First-principles data

formula, space group, functional, result
TaCrZn, "R-3m, #166", r2SCAN, plasma frequency 2.05 eV; rms Fermi velocity 1.95 ×10⁵ m/s; resistivity times mean free path 25.4 ×10⁻¹⁶ Ω m²; lowest plasma frequency 1.79 eV; highest plasma frequency 2.16 eV; resistivity times mean free path along best axis 22.2 ×10⁻¹⁶ Ω m²
Ca4Pd3Au, "Pmm2, #25", r2SCAN, plasma frequency 3.74 eV; rms Fermi velocity 6.08 ×10⁵ m/s; resistivity times mean free path 22.8 ×10⁻¹⁶ Ω m²; lowest plasma frequency 3.35 eV; highest plasma frequency 4.39 eV; resistivity times mean free path along best axis 18.7 ×10⁻¹⁶ Ω m²
BaZnSn3, "I4mm, #107", r2SCAN, plasma frequency 5.74 eV; rms Fermi velocity 10.5 ×10⁵ m/s; resistivity times mean free path 16.8 ×10⁻¹⁶ Ω m²; lowest plasma frequency 2.10 eV; highest plasma frequency 6.88 eV; resistivity times mean free path along best axis 12.0 ×10⁻¹⁶ Ω m²
YScMg14, P4/mmm, r2SCAN, plasma frequency 4.49 eV; rms Fermi velocity 5.89 ×10⁵ m/s; resistivity times mean free path 16.1 ×10⁻¹⁶ Ω m²; lowest plasma frequency 3.93 eV; highest plasma frequency 4.75 eV; resistivity times mean free path along best axis 15.0 ×10⁻¹⁶ Ω m²
Nb2MnSi3, P63/mmc, r2SCAN, plasma frequency 2.53 eV; rms Fermi velocity 3.09 ×10⁵ m/s; resistivity times mean free path 26.0 ×10⁻¹⁶ Ω m²; lowest plasma frequency 2.45 eV; highest plasma frequency 2.57 eV; resistivity times mean free path along best axis 24.5 ×10⁻¹⁶ Ω m²
YInSn, "Cmcm, #63", r2SCAN, plasma frequency 4.68 eV; rms Fermi velocity 6.32 ×10⁵ m/s; resistivity times mean free path 16.1 ×10⁻¹⁶ Ω m²; lowest plasma frequency 3.82 eV; highest plasma frequency 5.96 eV; resistivity times mean free path along best axis 10.8 ×10⁻¹⁶ Ω m²
CaLa2Rh4Sb3, "P-4m2, #115", r2SCAN, plasma frequency 2.68 eV; rms Fermi velocity 3.52 ×10⁵ m/s; resistivity times mean free path 25.4 ×10⁻¹⁶ Ω m²; lowest plasma frequency 2.29 eV; highest plasma frequency 2.85 eV; resistivity times mean free path along best axis 21.9 ×10⁻¹⁶ Ω m²
Zr2NbAu, "P4/mmm, #123", r2SCAN, plasma frequency 5.12 eV; rms Fermi velocity 4.63 ×10⁵ m/s; resistivity times mean free path 9.07 ×10⁻¹⁶ Ω m²; lowest plasma frequency 4.67 eV; highest plasma frequency 5.33 eV; resistivity times mean free path along best axis 8.32 ×10⁻¹⁶ Ω m²
La2MgNiBi, "P4/mmm, #123", r²SCAN+rVV10, plasma frequency 3.69 eV; rms Fermi velocity 5.34 ×10⁵ m/s; resistivity times mean free path 20.3 ×10⁻¹⁶ Ω m²; lowest plasma frequency 2.30 eV; highest plasma frequency 4.22 eV; resistivity times mean free path along best axis 16.2 ×10⁻¹⁶ Ω m²
CaCo2Ga9, P6/mmm, r2SCAN, plasma frequency 3.48 eV; rms Fermi velocity 7.26 ×10⁵ m/s; resistivity times mean free path 30.7 ×10⁻¹⁶ Ω m²; lowest plasma frequency 3.27 eV; highest plasma frequency 3.86 eV; resistivity times mean free path along best axis 25.3 ×10⁻¹⁶ Ω m²
Sn3Te, P4/mmm, r²SCAN+rVV10, plasma frequency 6.61 eV; rms Fermi velocity 11.5 ×10⁵ m/s; resistivity times mean free path 13.9 ×10⁻¹⁶ Ω m²; lowest plasma frequency 6.43 eV; highest plasma frequency 6.96 eV; resistivity times mean free path along best axis 12.9 ×10⁻¹⁶ Ω m²
L12 TiPd3, Pm-3m, r2SCAN, plasma frequency 2.63 eV; rms Fermi velocity 3.58 ×10⁵ m/s; resistivity times mean free path 32.0 ×10⁻¹⁶ Ω m²
MgNiPdSn, "F-43m, #216", r2SCAN, plasma frequency 6.89 eV; rms Fermi velocity 8.31 ×10⁵ m/s; resistivity times mean free path 8.70 ×10⁻¹⁶ Ω m²
Y12Co6Au, Im-3, r2SCAN, plasma frequency 1.54 eV; rms Fermi velocity 1.59 ×10⁵ m/s; resistivity times mean free path 38.0 ×10⁻¹⁶ Ω m²; spin polarisation of current -5 %
ZrRhZn2, "Pmmn, #59", r2SCAN, plasma frequency 4.08 eV; rms Fermi velocity 5.07 ×10⁵ m/s; resistivity times mean free path 15.9 ×10⁻¹⁶ Ω m²; lowest plasma frequency 3.63 eV; highest plasma frequency 4.52 eV; resistivity times mean free path along best axis 15.0 ×10⁻¹⁶ Ω m²
V2RuSi, "Ama2, #40", r2SCAN, plasma frequency 4.44 eV; rms Fermi velocity 4.24 ×10⁵ m/s; resistivity times mean free path 10.8 ×10⁻¹⁶ Ω m²; lowest plasma frequency 4.35 eV; highest plasma frequency 4.51 eV; resistivity times mean free path along best axis 10.1 ×10⁻¹⁶ Ω m²
MgHfNiCu, "F-43m, #216", r2SCAN, plasma frequency 5.29 eV; rms Fermi velocity 5.11 ×10⁵ m/s; resistivity times mean free path 9.36 ×10⁻¹⁶ Ω m²
AgTi2S4, "Fd-3m, #227", r2SCAN, plasma frequency 1.78 eV; rms Fermi velocity 2.54 ×10⁵ m/s; resistivity times mean free path 40.7 ×10⁻¹⁶ Ω m²; spin polarisation of current 70 %
ZrRhPd, "Cm, #8", r2SCAN, plasma frequency 3.93 eV; rms Fermi velocity 4.86 ×10⁵ m/s; resistivity times mean free path 16.5 ×10⁻¹⁶ Ω m²; lowest plasma frequency 3.49 eV; highest plasma frequency 4.61 eV; resistivity times mean free path along best axis 12.3 ×10⁻¹⁶ Ω m²
SrPd4Ag2, I4/mmm, r2SCAN, plasma frequency 3.89 eV; rms Fermi velocity 5.91 ×10⁵ m/s; resistivity times mean free path 20.1 ×10⁻¹⁶ Ω m²; lowest plasma frequency 3.66 eV; highest plasma frequency 4.32 eV; resistivity times mean free path along best axis 16.1 ×10⁻¹⁶ Ω m²
Cs3Pb4F12, Im-3m, r2SCAN, plasma frequency 2.00 eV; rms Fermi velocity 4.76 ×10⁵ m/s; resistivity times mean free path 62.9 ×10⁻¹⁶ Ω m²
Hf3Ti4As4, "Immm, #71", r2SCAN, plasma frequency 2.99 eV; rms Fermi velocity 3.50 ×10⁵ m/s; resistivity times mean free path 20.1 ×10⁻¹⁶ Ω m²; lowest plasma frequency 2.68 eV; highest plasma frequency 3.19 eV; resistivity times mean free path along best axis 16.8 ×10⁻¹⁶ Ω m²
Sc2Pd3Al9, C2/c, r2SCAN, plasma frequency 1.69 eV; rms Fermi velocity 2.36 ×10⁵ m/s; resistivity times mean free path 44.4 ×10⁻¹⁶ Ω m²; lowest plasma frequency 1.56 eV; highest plasma frequency 1.86 eV; resistivity times mean free path along best axis 37.1 ×10⁻¹⁶ Ω m²
Sr2Pd3AgSn4, "P-4m2, #115", r2SCAN, plasma frequency 4.89 eV; rms Fermi velocity 6.89 ×10⁵ m/s; resistivity times mean free path 14.7 ×10⁻¹⁶ Ω m²; lowest plasma frequency 3.59 eV; highest plasma frequency 5.43 eV; resistivity times mean free path along best axis 11.6 ×10⁻¹⁶ Ω m²
W2Cr3Fe, R-3m, r2SCAN, plasma frequency 3.52 eV; rms Fermi velocity 2.62 ×10⁵ m/s; resistivity times mean free path 12.0 ×10⁻¹⁶ Ω m²; lowest plasma frequency 2.80 eV; highest plasma frequency 3.83 eV; resistivity times mean free path along best axis 10.6 ×10⁻¹⁶ Ω m²
Ba5SrAu5, "C2/m, #12", r2SCAN, plasma frequency 2.66 eV; rms Fermi velocity 4.10 ×10⁵ m/s; resistivity times mean free path 29.8 ×10⁻¹⁶ Ω m²; lowest plasma frequency 1.92 eV; highest plasma frequency 3.28 eV; resistivity times mean free path along best axis 19.6 ×10⁻¹⁶ Ω m²
Mg5Ag4Ge, "P4/mmm, #123", r2SCAN, plasma frequency 7.04 eV; rms Fermi velocity 11.1 ×10⁵ m/s; resistivity times mean free path 11.8 ×10⁻¹⁶ Ω m²; lowest plasma frequency 5.97 eV; highest plasma frequency 7.52 eV; resistivity times mean free path along best axis 10.4 ×10⁻¹⁶ Ω m²
Mg2IrGa3, "R-3m, #166", r2SCAN, plasma frequency 5.19 eV; rms Fermi velocity 6.87 ×10⁵ m/s; resistivity times mean free path 13.8 ×10⁻¹⁶ Ω m²; lowest plasma frequency 5.06 eV; highest plasma frequency 5.25 eV; resistivity times mean free path along best axis 13.5 ×10⁻¹⁶ Ω m²
ScNi5Zn7, "Imm2, #44", r2SCAN, plasma frequency 4.49 eV; rms Fermi velocity 4.77 ×10⁵ m/s; resistivity times mean free path 12.6 ×10⁻¹⁶ Ω m²; lowest plasma frequency 3.23 eV; highest plasma frequency 5.81 eV; resistivity times mean free path along best axis 8.23 ×10⁻¹⁶ Ω m²
Mn4ZnInC2, "P-6m2, #187", r2SCAN, plasma frequency 2.52 eV; rms Fermi velocity 3.33 ×10⁵ m/s; resistivity times mean free path 27.1 ×10⁻¹⁶ Ω m²; lowest plasma frequency 2.50 eV; highest plasma frequency 2.55 eV; resistivity times mean free path along best axis 26.0 ×10⁻¹⁶ Ω m²
Y6PdZn5, "Immm, #71", r2SCAN, plasma frequency 3.21 eV; rms Fermi velocity 3.51 ×10⁵ m/s; resistivity times mean free path 17.9 ×10⁻¹⁶ Ω m²; lowest plasma frequency 3.00 eV; highest plasma frequency 3.54 eV; resistivity times mean free path along best axis 15.3 ×10⁻¹⁶ Ω m²
SrPd5P3, "Cmcm, #63", r2SCAN, plasma frequency 2.28 eV; rms Fermi velocity 3.19 ×10⁵ m/s; resistivity times mean free path 33.2 ×10⁻¹⁶ Ω m²; lowest plasma frequency 1.62 eV; highest plasma frequency 3.00 eV; resistivity times mean free path along best axis 21.8 ×10⁻¹⁶ Ω m²